Compound  Space group  System  Theory  Remark  Quadrupole coupling eQVzz/h of ¹¹B [MHz]  Field-gradient asymmetry η  Net spin on the atom (in its Voronoi cell) [electrons]  Net s spin on the atom (in its PAW sphere) [electrons]  Net p spin on the atom (in its PAW sphere) [electrons]
h-boron nitride  P6_3/mmc, No. 194  B_N-N_B associate, at the measured lattice, charge -1, spin 1/2, about C1 symmetry, nucleus: B with 2 N at 1.44 to 1.49 Å and 1 B at 1.60 Å, with the most spin  HSE06 hybrid DFT  this charge is never the stable one  2.74  0.79  0.294  0.007  0.140